We ran r2SCAN meta-GGA on a Zn atom (bonded to 4 O; 3.81 Å from the defect) at interstitial H (charge -1; as a hydroxyl; nearest metals Zn at 2.2 Å, Zn at 2.3 Å, Ga at 2.4 Å, In at 2.7 Å and In at 3.0 Å) in amorphous InGaZnO4 (remark: not checked against measurements; a learned potential made the glass; it may ionize in a larger cell; metals trap two of the electrons, and in HSE06 such forms are almost never as stable as charge +1; includes a lasting rearrangement of the glass; without the cell's charged background, about 0.2 eV higher per unit of positive charge; with the core hole its sign may differ) and found that its initial-state ΔBE(Zn 1s) vs. the Zn mean in the defect-free film is 0.70 eV and its initial-state zinc 1s core-electron binding energy minus that of the same atom without the defect is 0.24 eV.